First-principles data

[DFT-PBEsol] Ga1 Ir1 Mn2 (P4/mmm, No. 123) (remark: not the ground state): a = 3.660 Å, c = 3.828 Å
[DFT (r2SCAN)] B19 TiPd (Pmma), Nb substituting for Ti, 1 in 16: a = 4.569 Å, unit-cell edge length b = 2.777 Å, c = 4.884 Å, mean distance between the dopant and its 12 nearest neighbours = 2.819 Å, change in average atomic volume = 0.367 %
[DFT (r2SCAN)] Mo1 V3 W3 (P-1, No. 2): a = 5.140 Å, unit-cell edge length b = 6.706 Å, c = 6.707 Å, crystallographic density Dx = 12.90 g/cm3, average nearest-neighbor distance = 2.641 Å, min. internuclear distance = 2.627 Å
[DFT (r2SCAN)] Cd4 Cs1 P3 (P4/mmm, No. 123), Ge substitutional on P (Ge_P) (4-fold site), 1 in 12: a = 4.433 Å, c = 10.79 Å, mean distance between the dopant and its 4 nearest neighbours = 2.715 Å, change in average atomic volume = 0.529 %
[DFT (r2SCAN)] Ga1 P1 Ta4 (P4/mcc, No. 124), Pb substitutional on Ga (Pb_Ga), 1 in 4: a = 6.192 Å, c = 5.179 Å, mean distance between the dopant and its 10 nearest neighbours = 2.786 Å, change in average atomic volume = 2.722 %
[r2SCAN+rVV10] Mo2 S10 Sn2 W1 (P1, No. 1), Bi substitutional on Sn (Bi_Sn), 1 in 4: a = 5.715 Å, unit-cell edge length b = 6.412 Å, c = 9.300 Å, mean distance between the dopant and its 6 nearest neighbours = 2.766 Å, change in average atomic volume = 1.666 %
[DFT (r2SCAN)] As1 In3 Sb2 (Cm, No. 8): a = 6.105 Å, unit-cell edge length b = 5.918 Å, c = 18.03 Å
[DFT-PBEsol] Ag2 Pt7 (P-31m, No. 162), Ni substitutional on Pt (Ni_Pt) (next to 6 Ag and 6 Pt), 1 in 21: a = 4.774 Å, c = 6.903 Å, mean distance between the dopant and its 12 nearest neighbours = 2.743 Å, change in average atomic volume = -0.908 %
[DFT (r2SCAN)] TiCoNi2Al4 (P4/mmm), Mg substituting for Ti, 1 in 4: a = 3.952 Å, c = 6.563 Å, mean distance between the dopant and its 12 nearest neighbours = 2.734 Å, change in average atomic volume = 0.616 %
[DFT (r2SCAN)] Sr4Ti3O10 (I4/mmm), Ga substituting for Ti (site 2 of 2), 16.7% Ga: a = 3.903 Å, c = 28.18 Å, mean distance between the dopant and its 6 nearest neighbours = 1.983 Å, change in average atomic volume = 0.060 %
[DFT (r2SCAN)] TaMoN (P4/nmm), Pt substituting for Mo, 1 in 8: a = 3.042 Å, c = 8.039 Å, average distance from the dopant site to its nearest neighbor = 2.580 Å, change in average atomic volume = 0.505 %
[DFT (r2SCAN)] Mg1 Ra2 Sb2 (Ibam, No. 72), Cs substitutional on Ra (Cs_Ra), 1 in 12: a = 7.661 Å, unit-cell edge length b = 14.83 Å, c = 7.188 Å, mean distance between the dopant and its 8 nearest neighbours = 3.851 Å, change in average atomic volume = 0.633 %